{"compound": "Ga2AlAsSb2", "space_group": "No. 156", "method": "r2SCAN", "density of electronic states g(E) within roughly 0.2 eV on either side of the Fermi level [states/eV per atom]": 0.020}